First-principles data

[r2SCAN+rVV10] Pnma SrHfO3(001) on Pm-3m FeCo(110) (remark: this method missed its lab check): out-of-plane static dielectric constant of the film = 26.3
[dielectric-dependent PBE0] amorphous Hf0.9Ca0.1O1.16N0.5 on 4H-SiC (remark: a learned potential made the glass): calculated Eg of the dielectric = 4.238 eV
[r2SCAN+rVV10] Im3̄m Na(100) deposited on Fm3̄m HfN(100): work of interfacial separation = 0.68 J/m2, shortest interatomic distance across the interface = 2.51 angstrom, work function of Na minus that of HfN = 0.54 eV
[r2SCAN with HSE06's opening] ScO_x-layered amorphous SiO₂/largely crystalline HfO₂ stack at a cation areal density of 3.6×10¹⁴ cm⁻² (remark: a learned potential made the glass; this method failed its lab check): calculated slab energy gap (Ec − Ev) = 5.075 eV
[r2SCAN with HSE06 band edges] MoSi₂/AlSb(110) Schottky contact (remark: this method failed a lab check: a barrier's change between two contacts on one III–V crystal; this method failed a lab check: a barrier's change between two nitrides or other such compounds on Si or Ge): n-type Schottky barrier = 0.89 eV, p-type Schottky barrier = 0.68 eV
[r2SCAN+rVV10 with HSE06 band edges] Pm3̄m ScRh₃(100)/P4₂/nmc ZrO₂(001) interface (remark: this method failed a lab check: a barrier's change between two metals on one substrate): n-type Schottky barrier = 0.82 eV, p-type Schottky barrier = 4.87 eV
[r2SCAN] crystalline HfAlN₂ on an a-Al₂O₃ substrate, interfacial oxygen 4.5 nm⁻² (remark: a learned potential made the glass; this method failed its lab check): effective gate work function φm,eff = 3.257 eV
[HSE06 + SOC] CdS/ZnSe0.8125Te0.1875 on InP(001): electron barrier from CdS into ZnSe₀.₈₁₂₅Te₀.₁₈₇₅ = 0.672 eV, hole barrier from CdS into ZnSe₀.₈₁₂₅Te₀.₁₈₇₅ = -0.895 eV, calculated band gap Eg of CdS = 2.092 eV, calculated band gap Eg of ZnSe₀.₈₁₂₅Te₀.₁₈₇₅ = 1.869 eV
[r2SCAN+rVV10 with HSE06 band edges] Ru(0001)/BaF₂(110) stack: n-type Schottky barrier = 3.47 eV
[r2SCAN+rVV10] Pm3̄m Ti₃AlC(100) deposited on P4/nmm BaHCl(001) (remark: this method failed a lab check: work of separation): work of interfacial separation = 1.05 J/m2
[r2SCAN+rVV10] I-42d ZnSiAs2(110) on F-43m BeTe(110): work of separation (WoS) = 1.37 J/m2, shortest interatomic distance across the interface = 2.21 angstrom, dipole-induced energy shift at the interface = 0.22 eV
[r2SCAN+rVV10] Fddd TiSi₂(001) deposited on P6₃/mcm Hf₅Al₃N(0001): work of interfacial separation = 3.59 J/m2, shortest interatomic distance across the interface = 1.88 angstrom, work function of TiSi₂ minus that of Hf₅Al₃N = 0.63 eV
[r2SCAN] crystalline W₃Tc on an a-HfO₂ substrate, interfacial oxygen 2 nm⁻² (remark: a learned potential made the glass; this method failed its lab check): effective gate work function φm,eff = 4.062 eV
[r2SCAN+rVV10] Ba(110) on N-ended Ti3AlN(001) (antiperovskite structure): work of separation (WoS) = 1.44 J/m2, work of adhesion (capped at twice the metal surface energy) = 0.80 J/m2, wetting angle θ = 0 deg, equilibrium interface separation deq = 2.68 angstrom
[HSE06 + SOC] In₀.₁₂₅Ga₀.₈₇₅As₀.₆₈₇₅Sb₀.₃₁₂₅/GaAsSb (Sb fraction 0.6875) heterojunction grown on InP(001): electron barrier from In₀.₁₂₅Ga₀.₈₇₅As₀.₆₈₇₅Sb₀.₃₁₂₅ into GaAs₀.₃₁₂₅Sb₀.₆₈₇₅ = 0.320 eV, hole barrier from In₀.₁₂₅Ga₀.₈₇₅As₀.₆₈₇₅Sb₀.₃₁₂₅ into GaAs₀.₃₁₂₅Sb₀.₆₈₇₅ = -0.259 eV, calculated band gap Eg of In₀.₁₂₅Ga₀.₈₇₅As₀.₆₈₇₅Sb₀.₃₁₂₅ = 0.592 eV, calculated band gap Eg of GaAs₀.₃₁₂₅Sb₀.₆₈₇₅ = 0.652 eV
[r2SCAN+rVV10 with HSE06 band edges] P4̄m2 AlInP₂(112) [zincblende (110)]/Imma NiFe₂O₄(100) [spinel (110)]: hole barrier from AlInP₂ into NiFe₂O₄ = 0.45 eV, electron barrier from NiFe₂O₄ into AlInP₂ = 0.12 eV
[r2SCAN] substitutional C on the Si site at the CaF₂/Si(111) interface, at a coverage of 1.95 × 10¹⁴ atoms cm⁻² (remark: an idealized interface; this method failed its lab check): E(Si site, interior of Si) − E(main interface site) = 0.02 eV, substitutional dopant energy in the sixth silicon atomic layer from the interface, referenced to the primary interface site = 0.01 eV, relative energy (Si site in the 3rd Si atomic layer vs. main interface site) = 0.00 eV, ΔE (substituting for Si in Si atomic layer 2, relative to the main interface site) = 0.53 eV, total energy with the impurity replacing Si in the first atomic layer of Si minus that with it at the main interface site = 0.48 eV
[r2SCAN+rVV10 with HSE06 band edges] RuAl(110)/Ta₂O₅(100) stack: n-type Schottky barrier = 0.99 eV
[r2SCAN] RuB₂/O-terminated diamond(001) Schottky contact: interfacial energy = -0.11 J/m2
[r2SCAN+rVV10] I4/mmm VNi₃(001) deposited on I4₁/amd TiO₂(112): shortest interatomic distance across the interface = 1.81 angstrom, dipole-induced potential shift at the interface = -0.62 eV
[r2SCAN] V₂H/3C-SiC(001) Schottky contact: interfacial energy = 1.08 J/m2
[r2SCAN] Tl3Zr on amorphous Al2O3 (remark: a learned potential made the glass): separated-electrode WF = 3.543 eV, unrelaxed interfacial separation energy per unit area = 0.479 J/m2
[r2SCAN] Sn in place of Ge or Si at the interface of PtSi(110) on Si0.5Ge0.5(111), 1.25×10¹⁴ per cm² (remark: the Fermi level reaches a band edge; an idealized interface; this method failed its lab check): Schottky barrier height change for electrons relative to the clean interface = 0.00 eV
[HSE06] interfacial nitrogen impurity on silicon lattice sites, NiSi(100) on Si(111), at a coverage of 1.3 × 10¹⁴ atoms cm⁻² (remark: another sort of site lies lower; the contact is strongly strained; an idealized interface; the same calculation in r2SCAN failed its lab check): relative energy (Si site in the 3rd Si atomic layer vs. main interface site) = 1.24 eV, relative energy of the interface interstitial (main interface site as zero) = -0.28 eV, ΔE (substituting for Si in Si atomic layer 2, relative to the main interface site) = 0.00 eV, site energy when replacing silicon in the interior of NiSi, with the main interface site taken as zero = 3.65 eV